r²SCAN+rVV10 predicts that a surface Hf atom (bonded to 6 O, and to O of the adsorbate; 1.8 Å below the adsorbate-free surface's top heavy atom) beside intact adsorbed MoO2Cl2 on hydroxylated monoclinic HfO2(-111), with 2.3 terminal OH and 2.3 bridging OH per nm² (coverage 0.76 per nm²) has a minimum bond distance r_min(Hf–O) of 2.05 Å, a largest bonded Hf–O distance of 2.29 Å and a r(Hf_surf–O_ads) of 2.17 Å.